Relaxed structures from a DFT study of Ge on As's site in GaAlAs2 (P-4m2)

They can include metastable forms and reference structures, such as a clean host or a free molecule. Learned potentials proposed many of the starting structures, and made any amorphous part.

A periodic cell (Al12As23Ga12Ge, charge -1), relaxed in r2SCAN:
48
Lattice="-4.0142 -8.0284 -5.6691 4.0142 -8.0284 5.6691 -8.0284 4.0142 5.6691" pbc="T T T"
Al -6.01 -6.02 -2.854
Al -2.013 -10.031 -2.835
Al -2.018 -6.018 -2.849
As -1.995 -12.032 -1.434
As -6.036 -8.026 -1.422
As -1.988 -8.023 -1.425
As -6.038 -4.013 -1.427
As -1.985 -4.018 -1.423
Ga 0.002 -15.999 0.031
Ga -0.002 -12.103 0.038
Ga -4.008 -8.034 -0.016
Ga 0.001 -8.033 0.007
Ga -8.035 -3.999 0.002
Ga -4.009 -4.004 -0.025
Ga 0.004 -4.012 0.015
Ge 0.002 -14.053 1.441
As -4.014 -10.039 1.416
As -0.005 -10.041 1.4
As -8.027 -6.016 1.422
As -4.008 -6.014 1.401
As 0.006 -6.026 1.425
As -8.009 -1.999 1.435
As -3.992 -2.005 1.417
As 0.014 -2.001 1.402
Al -6.014 -10.037 2.843
Al -2 -10.037 2.827
Al 1.983 -10.044 2.829
Al -6.008 -6.019 2.824
Al -2.007 -6.022 2.828
Al -5.998 -2.001 2.829
Al -1.981 -2.001 2.83
Al 2.002 -6.025 2.852
As -6.026 -12.055 4.235
As -6.033 -8.016 4.232
As -2.006 -8.029 4.238
As 2.021 -8.046 4.231
As -6.018 -4.012 4.24
As -2.008 -4.014 4.239
As -6.019 0.002 4.245
Ga -4.023 -8.036 5.656
Ga 0.015 -8.026 5.655
Ga -4.013 -4.02 5.673
Ga 0.012 -4.021 5.658
Ga -4.013 -0.008 5.68
As -4.032 -6.032 7.089
As -0.016 -6.027 7.087
As -4.018 -2.017 7.104
Al -2.014 -6.022 8.492

A periodic cell (Al12As23Ga12Ge, charge +1), relaxed in r2SCAN:
48
Lattice="-4.0142 -8.0284 -5.6691 4.0142 -8.0284 5.6691 -8.0284 4.0142 5.6691" pbc="T T T"
Al -6.027 -6.025 -2.848
As -2.004 -12.046 -1.446
As -6.029 -8.028 -1.402
As -1.982 -8.025 -1.408
As -6.031 -4.007 -1.41
As -1.986 -4.001 -1.399
Ga -8.018 -8.033 0.01
Ga -4.002 -8.023 -0.018
Ga -8.019 -4.004 0.006
Ga -4.011 -4.003 -0.02
As 0.008 -10.086 1.413
As -3.995 -10.042 1.399
As -8.02 -6.019 1.431
As -4.003 -6.015 1.41
As 0.008 -6.026 1.422
As -7.985 -1.992 1.438
As -3.989 -2.002 1.425
As 0.016 -1.952 1.422
Ge 0.02 -14.054 1.494
Al -5.991 -10.037 2.804
Al -1.998 -10.047 2.814
Al -10.021 -6 2.824
Al -6.002 -6.01 2.811
Al -2.002 -6.021 2.817
Al -9.994 -1.998 2.823
Al -5.987 -2 2.83
Al -1.986 -1.99 2.828
As -5.999 -12.045 4.236
As -6.006 -8.027 4.226
As -1.99 -8.032 4.234
As 2.006 -8.04 4.228
As -6.002 -4.017 4.25
As -1.989 -4.015 4.234
As -6.01 0.008 4.262
Ga -8.015 -11.977 5.605
Ga -8.018 -8.099 5.611
Ga -3.999 -8.039 5.639
Ga -8.009 -4.029 5.65
Ga 0.016 -4.026 5.648
Ga 0.012 -8.031 5.652
Ga -3.99 -4.014 5.653
Ga -8.014 0.02 5.662
As -4.01 -6.03 7.078
As -0.015 -6.026 7.09
As -4.001 -2.021 7.096
Al -6.012 -6.043 8.474
Al -2.011 -6.032 8.48
Al -6.013 -2.014 8.481

A periodic cell (Al12As23Ga12Ge, charge +1, atomic moments summing to 1.2 μB), relaxed in r2SCAN with forces of up to 0.11 eV/Å left:
48
Lattice="-4.0142 -8.0284 -5.6691 4.0142 -8.0284 5.6691 -8.0284 4.0142 5.6691" pbc="T T T"
Al -6.073 -6.032 -2.882
As -1.999 -12.033 -1.416
As -6.016 -8.033 -1.443
As -1.994 -8.034 -1.417
As -6.015 -4.026 -1.438
As -1.992 -4.027 -1.424
Ga -0.013 -12.035 0.023
Ga -4.014 -8.023 -0.016
Ga -8.019 -4.024 -0.007
Ga -4.006 -4.031 -0.024
Ga -0.018 -0.003 0.012
As -4.02 -10.033 1.417
As -0.012 -10.019 1.437
As -8.011 -6.034 1.417
As -4.012 -6.028 1.417
As 0.008 -6.028 1.437
As -7.97 -2.009 1.418
As -3.989 -2.016 1.399
As 0.019 -2.023 1.414
Ge 0.022 -14.042 1.453
Al -6.024 -10.02 2.839
Al -2.022 -10.027 2.836
Al 1.99 -10.039 2.843
Al -10.023 -6.013 2.825
Al -6.013 -6.018 2.834
Al -2.008 -6.021 2.829
Al -9.984 -2.02 2.803
Al -5.975 -2.016 2.822
Al -1.992 -2.014 2.816
As -6.01 -4.016 4.248
As -2.012 -4.014 4.238
As -6.012 -0.004 4.235
As -6.025 -12.028 4.265
As -6.028 -8.023 4.27
As -2.019 -8.022 4.253
As 2 -8.019 4.257
Ga -4.015 -8.021 5.676
Ga -0.012 -8.03 5.662
Ga -8.018 -4.004 5.656
Ga -4.007 -4.016 5.668
Ga -0.008 -4.001 5.652
Ga -8.014 -0.023 5.654
Ga -4.009 -0.006 5.658
As -4.04 -6.015 7.105
As -0.054 -6.01 7.081
As -4.007 -2.011 7.089
Al -2.043 -6.017 8.509
Al -6.009 -1.997 8.505

A periodic cell (Al12As23Ga12Ge, atomic moments summing to 0.6 μB), relaxed in r2SCAN:
48
Lattice="-4.0142 -8.0284 -5.6691 4.0142 -8.0284 5.6691 -8.0284 4.0142 5.6691" pbc="T T T"
Al -6.027 -6.033 -2.853
As -2.002 -12.046 -1.444
As -6.035 -8.036 -1.416
As -1.988 -8.03 -1.421
As -6.037 -4.019 -1.424
As -1.987 -4.016 -1.416
Ga -4.008 -8.033 -0.021
Ga -8.028 -4.007 0
Ga -4.012 -4.012 -0.028
As -0.001 -10.072 1.399
As -4.007 -10.046 1.402
As -8.024 -6.023 1.423
As -4.008 -6.02 1.401
As 0.004 -6.033 1.418
As -8.001 -1.999 1.43
As -3.993 -2.012 1.414
As 0.013 -1.984 1.411
Ge 0.002 -14.058 1.467
Al -2.001 -10.052 2.814
Al -6.006 -10.042 2.819
Al -10.032 -6.015 2.826
Al -6.006 -6.018 2.814
Al -2.008 -6.028 2.819
Al -10.023 -2.01 2.816
Al -5.995 -2.005 2.823
Al -1.988 -2.004 2.825
As -6.015 -12.052 4.233
As -6.021 -8.026 4.223
As -2 -8.039 4.23
As 2.011 -8.049 4.227
As -6.011 -4.017 4.239
As -2.001 -4.022 4.234
As -6.016 -0.001 4.248
Ga -4.013 -8.042 5.642
Ga -8.025 -11.99 5.65
Ga -8.025 -8.11 5.651
Ga 0.01 -8.036 5.65
Ga -8.019 -4.033 5.657
Ga -4.005 -4.023 5.66
Ga 0.011 -4.031 5.65
Ga -8.02 0.004 5.666
Ga -4.011 -0.011 5.676
As -4.024 -6.037 7.081
As -0.02 -6.033 7.085
As -4.014 -2.023 7.095
Al -6.033 -6.044 8.481
Al -2.016 -6.03 8.484
Al -6.024 -2.019 8.497

A periodic cell (Al24As47Ga24Ge, charge +1), relaxed in r2SCAN:
96
Lattice="8.0284 0 -11.3381 4.0142 12.0426 -5.6691 8.0284 4.0142 11.3381" pbc="T T T"
Al 10.043 10.048 -14.183
As 10.068 12.067 -12.783
As 10.038 8.026 -12.743
As 14.075 12.037 -12.732
Ga 8.017 0.036 -11.311
Ga 12.047 8.037 -11.325
Ga 12.054 12.06 -11.333
Ge 8.086 1.968 -9.892
As 8.022 6.039 -9.901
As 12.036 6.026 -9.902
As 8.043 10.045 -9.927
As 12.046 10.044 -9.912
As 16.058 14.048 -9.907
Al 10.058 2.021 -8.474
Al 10.031 6.021 -8.487
Al 10.037 10.038 -8.494
Al 14.05 10.037 -8.493
Al 14.053 14.047 -8.492
As 6.014 4.028 -7.068
As 10.054 4.024 -7.058
As 6.022 8.03 -7.077
As 10.03 8.031 -7.08
As 14.044 8.029 -7.084
As 6.033 12.022 -7.084
As 10.034 12.04 -7.077
As 14.049 12.04 -7.077
Ga 8.032 4.018 -5.658
Ga 4.005 8.024 -5.655
Ga 8.023 8.032 -5.655
Ga 12.035 8.025 -5.66
Ga 8.025 12.047 -5.652
Ga 12.042 12.045 -5.658
Ga 16.055 12.041 -5.662
Ga 12.052 4.026 -5.642
As 4.019 2.008 -4.24
As 8.028 2.014 -4.234
As 4.006 6.006 -4.217
As 8.023 6.024 -4.234
As 12.045 6.032 -4.225
As 4.028 10.015 -4.244
As 8.03 10.038 -4.236
As 12.032 10.036 -4.243
As 16.049 10.024 -4.235
As 12.056 14.048 -4.236
As 16.066 14.047 -4.244
Al 1.992 1.996 -2.815
Al 6.02 2.003 -2.815
Al 6.02 6.018 -2.813
Al 10.03 6.018 -2.822
Al 14.046 6.008 -2.819
Al 6.022 10.043 -2.822
Al 10.029 10.039 -2.825
Al 14.031 10.042 -2.835
Al 18.036 10.033 -2.809
Al 10.06 14.049 -2.817
Al 14.061 14.051 -2.836
As 1.988 3.982 -1.366
As 6.016 4.007 -1.401
As 10.031 4.01 -1.411
As 14.058 3.989 -1.422
As 6.02 8.028 -1.408
As 10.019 8.03 -1.419
As 14.032 8.025 -1.418
As 10.039 12.039 -1.41
As 14.041 12.038 -1.416
Ga 4.013 4.011 0.032
Ga 8.03 4.013 0.013
Ga 12.048 4.017 -0.011
Ga 8.023 8.034 0.013
Ga 12.013 8.043 -0.006
Ga 15.98 8.055 0.046
Ga 8.041 12.038 0.021
Ga 12.033 12.044 0.007
Ga 16.042 12.068 -0.01
As 4.05 2.002 1.446
As 8.014 6.024 1.427
As 12.019 6.024 1.409
As 8.033 10.033 1.44
As 12.038 10.036 1.429
As 12.046 14.047 1.426
Al 6.016 6.021 2.846
Al 10.015 6.027 2.832
Al 14.013 6.093 2.806
Al 10.033 10.033 2.847
Al 14.033 10.051 2.846
Al 10.031 14.04 2.838
Al 14.048 14.052 2.833
As 10.038 4.014 4.243
As 6.024 4.015 4.26
As 10.032 8.023 4.252
As 10.038 12.033 4.261
Ga 8.025 4.017 5.677
Ga 12.036 4.042 5.653
Ga 8.016 8.023 5.675
Ga 12.015 8.034 5.688
As 8.03 6.019 7.1

A periodic cell (Al24As47Ga24Ge, atomic moments summing to 0.6 μB), relaxed in r2SCAN:
96
Lattice="8.0284 0 -11.3381 4.0142 12.0426 -5.6691 8.0284 4.0142 11.3381" pbc="T T T"
Al 10.049 10.039 -14.184
As 10.033 8.029 -12.75
As 10.054 12.051 -12.775
As 14.073 12.036 -12.742
Ga 8.021 0.045 -11.311
Ga 12.043 8.028 -11.332
Ga 12.053 12.052 -11.343
Ge 8.07 1.982 -9.897
As 8.022 6.031 -9.915
As 12.038 6.021 -9.908
As 8.039 10.044 -9.92
As 12.047 10.042 -9.918
As 16.058 14.048 -9.912
Al 10.048 2.012 -8.487
Al 6.019 6.03 -8.498
Al 10.027 6.016 -8.5
Al 6.024 10.035 -8.504
Al 10.041 10.034 -8.5
Al 14.051 10.032 -8.5
Al 14.052 14.047 -8.5
As 6.015 4.022 -7.081
As 10.053 4.021 -7.072
As 6.02 8.029 -7.079
As 10.032 8.027 -7.088
As 14.044 8.027 -7.086
As 6.025 12.024 -7.09
As 10.032 12.043 -7.089
As 14.05 12.04 -7.085
Ga 8.032 4.015 -5.673
Ga 12.045 4.023 -5.653
Ga 4.009 8.028 -5.655
Ga 8.027 8.033 -5.663
Ga 12.035 8.026 -5.665
Ga 12.039 12.046 -5.67
Ga 16.058 12.041 -5.667
Ga 8.022 12.052 -5.664
As 4.025 10.028 -4.255
As 4.016 2.006 -4.241
As 8.031 2.013 -4.243
As 4.008 6.01 -4.234
As 8.024 6.023 -4.243
As 12.049 6.03 -4.233
As 8.026 10.043 -4.244
As 12.034 10.041 -4.25
As 16.053 10.032 -4.241
As 12.055 14.051 -4.243
As 16.065 14.051 -4.247
Al 1.999 1.995 -2.821
Al 6.023 2.006 -2.829
Al 6.02 6.017 -2.826
Al 10.033 6.02 -2.833
Al 14.049 6.015 -2.819
Al 6.018 10.039 -2.831
Al 10.03 10.035 -2.835
Al 14.036 10.039 -2.839
Al 18.051 10.032 -2.819
Al 10.056 14.045 -2.824
Al 14.06 14.047 -2.837
As 1.989 3.996 -1.395
As 6.013 4.01 -1.411
As 10.033 4.014 -1.419
As 14.055 3.994 -1.429
As 6.018 8.027 -1.416
As 10.022 8.029 -1.422
As 14.038 8.035 -1.424
As 10.038 12.035 -1.414
As 14.049 12.04 -1.417
Ga 4.004 4.006 0.014
Ga 8.027 4.012 0.001
Ga 12.05 4.017 -0.012
Ga 8.022 8.028 0.004
Ga 12.026 8.032 -0.009
Ga 16.003 8.019 0.04
Ga 8.035 12.035 0.013
Ga 12.04 12.038 0.002
Ga 16.051 12.054 0.003
As 4.044 2.007 1.44
As 8.021 6.022 1.424
As 12.023 6.024 1.413
As 8.034 10.031 1.434
As 12.044 10.033 1.426
As 12.046 14.046 1.424
Al 6.017 6.019 2.838
Al 10.024 6.021 2.833
Al 14.031 6.06 2.811
Al 10.039 10.029 2.84
Al 10.032 14.041 2.834
As 10.038 4.011 4.246
As 6.022 4.015 4.255
As 10.036 8.024 4.253
As 10.039 12.033 4.255
Ga 8.027 4.013 5.674
Ga 12.044 4.026 5.659
Ga 8.022 8.024 5.672
Ga 12.034 8.028 5.679
As 8.028 6.02 7.096

A periodic cell (Al24As47Ga24Ge, charge -1), relaxed in r2SCAN:
96
Lattice="8.0284 0 -11.3381 4.0142 12.0426 -5.6691 8.0284 4.0142 11.3381" pbc="T T T"
Al 10.05 10.042 -14.174
As 10.033 8.031 -12.764
As 10.021 12.046 -12.758
As 14.062 12.042 -12.757
Ga 12.039 12.041 -11.354
Ga 8.036 0.063 -11.295
Ga 8.032 3.954 -11.294
Ga 8.033 8.028 -11.331
Ga 12.04 8.028 -11.343
Ga 8.033 12.034 -11.332
Ge 8.031 2.007 -9.89
As 8.03 6.024 -9.932
As 12.033 6.018 -9.922
As 8.027 10.032 -9.914
As 12.044 10.036 -9.918
As 16.059 14.045 -9.923
Al 6.036 2.008 -8.522
Al 10.025 2.007 -8.519
Al 6.036 6.016 -8.506
Al 10.023 6.017 -8.507
Al 6.026 10.038 -8.501
Al 10.036 10.037 -8.505
Al 14.052 10.033 -8.506
As 6.005 4.013 -7.088
As 10.049 4.015 -7.086
As 6.017 8.027 -7.097
As 10.034 8.029 -7.093
As 14.047 8.027 -7.09
As 6.014 12.035 -7.099
As 10.033 12.047 -7.096
As 14.053 12.045 -7.096
Ga 4.019 4.02 -5.66
Ga 8.026 4.014 -5.687
Ga 12.038 4.024 -5.663
Ga 4.018 8.029 -5.662
Ga 8.022 8.035 -5.673
Ga 12.036 8.026 -5.668
Ga 12.04 12.049 -5.679
Ga 16.062 12.04 -5.671
Ga 8.016 12.053 -5.676
As 4.012 2.006 -4.251
As 8.027 2.006 -4.256
As 8.03 6.022 -4.254
As 4.013 10.034 -4.264
As 12.039 10.043 -4.256
As 16.069 14.053 -4.253
As 4.013 6.024 -4.244
As 12.051 6.027 -4.237
As 8.025 10.041 -4.249
As 16.055 10.036 -4.245
As 12.06 14.05 -4.246
Al 2.016 2.01 -2.822
Al 6.021 2.01 -2.843
Al 10.035 2.009 -2.845
Al 2.012 6.019 -2.832
Al 6.024 6.021 -2.839
Al 10.034 6.023 -2.837
Al 14.053 6.025 -2.815
Al 6.009 10.041 -2.84
Al 10.032 10.038 -2.838
Al 14.042 10.034 -2.836
Al 10.049 14.05 -2.839
Al 14.067 14.052 -2.835
As 1.998 4.025 -1.426
As 6.019 4.014 -1.425
As 10.035 4.013 -1.425
As 14.064 4.005 -1.425
As 6.021 8.03 -1.427
As 10.036 8.031 -1.423
As 14.062 8.042 -1.424
As 10.039 12.044 -1.42
As 14.054 12.044 -1.424
Ga 4.002 4.002 -0.006
Ga 8.025 4.013 -0.004
Ga 12.054 4.022 -0.01
Ga 8.025 8.023 -0.003
Ga 12.054 8.017 -0.005
Ga 8.025 12.032 0.001
Ga 12.047 12.035 0.001
As 4.034 2.006 1.429
As 8.013 6.018 1.424
As 12.026 6.019 1.428
As 8.038 10.026 1.429
As 12.049 10.027 1.423
As 12.044 14.046 1.421
Al 6.006 6.018 2.834
Al 10.025 6.02 2.829
Al 10.044 10.029 2.84
Al 10.032 14.054 2.833
As 10.038 4.016 4.25
As 10.041 12.042 4.245
As 6.023 4.013 4.252
As 10.037 8.023 4.252
Ga 8.031 4.017 5.674
Ga 8.028 8.026 5.673
As 8.032 6.022 7.1

A periodic cell (Al12As23Ga12Ge, net moment 1 μB), relaxed in HSE06:
48
Lattice="-4.0142 -8.0284 -5.6691 4.0142 -8.0284 5.6691 -8.0284 4.0142 5.6691" pbc="T T T"
Al -6.029 -6.032 -2.845
As -2.014 -12.05 -1.448
As -6.035 -8.039 -1.416
As -1.988 -8.035 -1.417
As -6.029 -4.017 -1.422
As -1.995 -4.015 -1.416
Ga -4.01 -8.031 -0.018
Ga -8.026 -4.007 -0.004
Ga -4.013 -4.017 -0.015
As 0.002 -10.077 1.415
As -4.007 -10.044 1.398
As -8.023 -6.021 1.416
As -4.009 -6.026 1.409
As 0.002 -6.028 1.413
As -8 -2.006 1.429
As -4 -2.008 1.413
As 0.01 -1.982 1.423
Ge 0.003 -14.051 1.472
Al -2.009 -10.052 2.819
Al -6.004 -10.043 2.814
Al -10.023 -6.015 2.828
Al -6.012 -6.021 2.815
Al -2.006 -6.028 2.821
Al -10.018 -2.013 2.822
Al -5.999 -2.007 2.826
Al -1.999 -2.005 2.83
As -6.012 -12.052 4.227
As -6.009 -8.031 4.219
As -2.004 -8.038 4.228
As 2.001 -8.043 4.225
As -6.013 -4.02 4.237
As -2 -4.023 4.232
As -6.012 -0.002 4.247
Ga -8.024 -11.998 5.633
Ga -8.023 -8.097 5.628
Ga -4.009 -8.045 5.651
Ga 0.002 -8.032 5.654
Ga -8.017 -4.037 5.658
Ga -4.005 -4.019 5.656
Ga 0.006 -4.032 5.657
Ga -8.021 0.011 5.657
Ga -4.01 -0.012 5.677
As -4.016 -6.031 7.074
As -0.018 -6.033 7.088
As -4.01 -2.023 7.091
Al -6.018 -6.043 8.484
Al -2.016 -6.034 8.484
Al -6.022 -2.018 8.489

A periodic cell (Al12As23Ga12Ge, charge -1), relaxed in HSE06:
48
Lattice="-4.0142 -8.0284 -5.6691 4.0142 -8.0284 5.6691 -8.0284 4.0142 5.6691" pbc="T T T"
Al -6.01 -6.02 -2.854
Al -2.013 -10.031 -2.835
Al -2.018 -6.018 -2.849
As -1.995 -12.032 -1.434
As -6.036 -8.026 -1.422
As -1.988 -8.023 -1.425
As -6.038 -4.013 -1.427
As -1.985 -4.018 -1.423
Ga 0.002 -15.999 0.031
Ga -0.002 -12.103 0.038
Ga -4.008 -8.034 -0.016
Ga 0.001 -8.033 0.007
Ga -8.035 -3.999 0.002
Ga -4.009 -4.004 -0.025
Ga 0.004 -4.012 0.015
Ge 0.002 -14.053 1.441
As -4.014 -10.039 1.416
As -0.005 -10.041 1.4
As -8.027 -6.016 1.422
As -4.008 -6.014 1.401
As 0.006 -6.026 1.425
As -8.009 -1.999 1.435
As -3.992 -2.005 1.417
As 0.014 -2.001 1.402
Al -6.014 -10.037 2.843
Al -2 -10.037 2.827
Al 1.983 -10.044 2.829
Al -6.008 -6.019 2.824
Al -2.007 -6.022 2.828
Al -5.998 -2.001 2.829
Al -1.981 -2.001 2.83
Al 2.002 -6.025 2.852
As -6.026 -12.055 4.235
As -6.033 -8.016 4.232
As -2.006 -8.029 4.238
As 2.021 -8.046 4.231
As -6.018 -4.012 4.24
As -2.008 -4.014 4.239
As -6.019 0.002 4.245
Ga -4.023 -8.036 5.656
Ga 0.015 -8.026 5.655
Ga -4.013 -4.02 5.673
Ga 0.012 -4.021 5.658
Ga -4.013 -0.008 5.68
As -4.032 -6.032 7.089
As -0.016 -6.027 7.087
As -4.018 -2.017 7.104
Al -2.014 -6.022 8.492

A periodic cell (Al12As23Ga12Ge, charge +1, net moment 2 μB), relaxed in HSE06 with forces of up to 0.14 eV/Å left:
48
Lattice="-4.0142 -8.0284 -5.6691 4.0142 -8.0284 5.6691 -8.0284 4.0142 5.6691" pbc="T T T"
Al -6.089 -6.033 -2.881
As -2.014 -12.041 -1.42
As -6.008 -8.035 -1.446
As -1.993 -8.037 -1.413
As -6.003 -4.026 -1.445
As -1.997 -4.022 -1.42
Ga -0.021 -12.008 0.003
Ga -4.012 -8.019 -0.011
Ga -8.013 -4.024 -0.011
Ga -4.006 -4.032 -0.011
Ga -0.025 -0.032 -0.002
As -4.022 -10.031 1.414
As -8.01 -6.031 1.414
As -4.016 -6.03 1.426
As 0.006 -6.024 1.432
As -7.965 -2.014 1.415
As -3.994 -2.012 1.402
As 0.016 -2.027 1.435
Ge 0.038 -14.038 1.453
As -0.008 -10.02 1.455
Al -6.024 -10.021 2.832
Al -2.029 -10.024 2.835
Al 2.008 -10.04 2.842
Al -10.013 -6.012 2.829
Al -6.018 -6.018 2.838
Al -2.008 -6.02 2.827
Al -9.967 -2.019 2.813
Al -5.977 -2.015 2.827
Al -2.003 -2.018 2.822
As -2.021 -8.021 4.245
As -6.011 -4.017 4.249
As -2.013 -4.018 4.238
As -6.007 -0.004 4.239
As -6.022 -12.023 4.263
As -6.023 -8.031 4.269
As 1.989 -8.016 4.254
Ga -8.013 -0.016 5.649
Ga -4.011 -8.026 5.678
Ga -0.023 -8.03 5.663
Ga -8.015 -4.007 5.657
Ga -4.009 -4.011 5.667
Ga -0.016 -4.002 5.658
Ga -4.004 -0.002 5.659
As -4.03 -6.014 7.095
As -0.059 -6.012 7.079
As -4.006 -2.007 7.084
Al -2.044 -6.021 8.512
Al -6.01 -1.999 8.495

A periodic cell (Al12As23Ga12Ge, charge +1), relaxed in HSE06 with forces of up to 0.19 eV/Å left:
48
Lattice="-4.0142 -8.0284 -5.6691 4.0142 -8.0284 5.6691 -8.0284 4.0142 5.6691" pbc="T T T"
Al -6.049 -6.032 -2.826
As -2.029 -12.049 -1.449
As -6.04 -8.034 -1.393
As -1.989 -8.029 -1.395
As -6.037 -4.008 -1.399
As -1.995 -3.998 -1.391
Ga -8.022 -8.032 0.021
Ga -4.014 -8.023 -0.01
Ga -8.025 -4.005 0.009
Ga -4.019 -4.006 -0.009
As 0.001 -10.111 1.432
As -4.006 -10.039 1.401
As -8.022 -6.016 1.434
As -4.016 -6.015 1.412
As -0.009 -6.024 1.425
As -8.003 -1.995 1.437
As -4.009 -2.001 1.434
As 0.011 -1.928 1.446
Ge -0.007 -14.035 1.537
Al -2.018 -10.056 2.824
Al -6.005 -10.034 2.799
Al -10.011 -5.997 2.837
Al -6.01 -6.012 2.818
Al -2.019 -6.02 2.824
Al -10 -2.007 2.84
Al -6.008 -2.002 2.837
Al -2.008 -1.992 2.841
As -6.004 -12.033 4.232
As -6.007 -8.032 4.221
As -2.001 -8.034 4.235
As 1.984 -8.033 4.227
As -1.998 -4.017 4.241
As -6.011 -4.019 4.253
As -6.013 0.008 4.27
Ga -8.026 -8.102 5.573
Ga -4.009 -8.039 5.65
Ga -0.007 -8.033 5.663
Ga -8.014 -4.039 5.656
Ga -4.002 -4.011 5.661
Ga 0.001 -4.026 5.665
Ga -8.019 0.027 5.66
As -4.01 -6.026 7.082
As -0.027 -6.028 7.097
As -4.019 -2.018 7.099
Al -6.007 -6.05 8.481
Al -2.016 -6.033 8.49
Al -6.029 -2.011 8.479
Ga -4.009 -3.966 11.24

A periodic cell (Al12As23Ga12Ge, net moment 1 μB), relaxed in DD-RSH-CAM:
48
Lattice="-4.0142 -8.0284 -5.6691 4.0142 -8.0284 5.6691 -8.0284 4.0142 5.6691" pbc="T T T"
Al -6.036 -6.033 -2.841
As -2.013 -12.048 -1.455
As -6.034 -8.04 -1.419
As -1.988 -8.036 -1.421
As -6.032 -4.016 -1.426
As -1.992 -4.014 -1.419
Ga -4.01 -8.033 -0.017
Ga -8.027 -4.008 -0.001
Ga -4.013 -4.014 -0.018
As 0.001 -10.076 1.417
As -4.007 -10.046 1.406
As -8.023 -6.023 1.424
As -4.009 -6.023 1.41
As 0.002 -6.03 1.421
As -7.998 -2.004 1.432
As -3.998 -2.011 1.42
As 0.011 -1.98 1.426
Ge 0.003 -14.052 1.481
Al -2.007 -10.051 2.82
Al -6.006 -10.043 2.814
Al -10.025 -6.014 2.828
Al -6.009 -6.019 2.815
Al -2.008 -6.028 2.82
Al -10.012 -2.012 2.826
Al -5.998 -2.007 2.826
Al -1.997 -2.005 2.83
As -6.009 -12.052 4.221
As -6.009 -8.029 4.211
As -2.001 -8.038 4.224
As 1.998 -8.044 4.218
As -6.01 -4.02 4.232
As -2.002 -4.023 4.226
As -6.014 -0.002 4.241
Ga -8.024 -11.999 5.628
Ga -8.023 -8.096 5.626
Ga -4.01 -8.044 5.649
Ga 0.003 -8.034 5.655
Ga -8.016 -4.035 5.657
Ga -4.004 -4.021 5.658
Ga 0.006 -4.03 5.655
Ga -8.019 0.009 5.661
Ga -4.011 -0.011 5.677
As -4.018 -6.033 7.081
As -0.02 -6.031 7.09
As -4.011 -2.022 7.094
Al -6.021 -6.045 8.484
Al -2.016 -6.034 8.484
Al -6.021 -2.017 8.489

A periodic cell (Al12As23Ga12Ge, charge -1), relaxed in DD-RSH-CAM:
48
Lattice="-4.0142 -8.0284 -5.6691 4.0142 -8.0284 5.6691 -8.0284 4.0142 5.6691" pbc="T T T"
Al -6.009 -6.02 -2.855
Al -2.011 -10.031 -2.835
Al -2.02 -6.019 -2.849
As -1.997 -12.033 -1.442
As -6.039 -8.027 -1.43
As -1.986 -8.024 -1.432
As -6.035 -4.013 -1.433
As -1.988 -4.018 -1.432
Ga 0.003 -16.001 0.035
Ga -0.002 -12.1 0.036
Ga -8.027 -8.039 0.015
Ga -4.009 -8.031 -0.019
Ga 0.001 -8.035 0.011
Ga -8.036 -3.995 0
Ga -4.008 -4.006 -0.021
Ga 0.003 -4.009 0.012
Ge 0.002 -14.05 1.445
As -4.014 -10.036 1.42
As -0.005 -10.043 1.41
As -8.027 -6.013 1.426
As -4.008 -6.016 1.411
As 0.007 -6.023 1.429
As -8.009 -2.001 1.445
As -3.992 -2.002 1.421
As 0.014 -2.003 1.412
Al -6.012 -10.037 2.843
Al -2.001 -10.038 2.827
Al 1.985 -10.044 2.829
Al -6.01 -6.02 2.824
Al -2.005 -6.022 2.828
Al -5.996 -2.001 2.829
Al -1.983 -2.002 2.83
Al 2 -6.026 2.852
As -6.028 -12.056 4.226
As -6.03 -8.017 4.226
As -2.009 -8.03 4.23
As 2.024 -8.046 4.224
As -6.021 -4.012 4.231
As -2.005 -4.015 4.233
As -6.017 0.002 4.239
Ga -4.023 -8.039 5.66
Ga 0.015 -8.023 5.653
Ga -4.014 -4.017 5.67
Ga 0.012 -4.024 5.662
As -4.031 -6.029 7.093
As -0.016 -6.029 7.097
As -4.018 -2.019 7.114
Al -2.016 -6.023 8.491

A periodic cell (Al12As23Ga12Ge, charge +1, net moment 2 μB), relaxed in DD-RSH-CAM with forces of up to 0.13 eV/Å left:
48
Lattice="-4.0142 -8.0284 -5.6691 4.0142 -8.0284 5.6691 -8.0284 4.0142 5.6691" pbc="T T T"
Al -6.095 -6.034 -2.879
As -6.008 -8.035 -1.451
As -6.006 -4.025 -1.451
As -2.013 -12.04 -1.426
As -1.994 -8.037 -1.418
As -1.995 -4.022 -1.425
Ga -0.019 -12.006 0.001
Ga -4.013 -8.021 -0.01
Ga -8.014 -4.026 -0.009
Ga -4.007 -4.031 -0.014
Ga -0.023 -0.031 -0.006
As -4.022 -10.033 1.422
As -8.01 -6.033 1.422
As -4.016 -6.029 1.428
As 0.005 -6.026 1.441
As -7.961 -2.012 1.418
As -3.992 -2.015 1.408
As 0.017 -2.027 1.438
Ge 0.035 -14.039 1.463
As -0.009 -10.017 1.459
Al -6.026 -10.021 2.832
Al -2.028 -10.023 2.837
Al 2.005 -10.041 2.844
Al -10.015 -6.013 2.829
Al -6.016 -6.016 2.838
Al -2.01 -6.02 2.828
Al -9.961 -2.02 2.814
Al -5.975 -2.016 2.827
Al -2.001 -2.018 2.822
As -2.019 -8.02 4.241
As 1.988 -8.016 4.247
As -6.009 -4.017 4.244
As -2.015 -4.018 4.232
As -6.009 -0.005 4.232
As -6.019 -12.024 4.257
As -6.023 -8.03 4.261
Ga -4.011 -8.024 5.677
Ga -0.022 -8.031 5.664
Ga -8.015 -4.006 5.655
Ga -4.008 -4.013 5.669
Ga -0.016 -4 5.656
Ga -8.011 -0.019 5.651
Ga -4.005 -0.001 5.657
As -4.033 -6.015 7.103
As -0.063 -6.01 7.081
As -4.006 -2.006 7.088
Al -2.045 -6.021 8.512
Al -6.008 -1.998 8.496
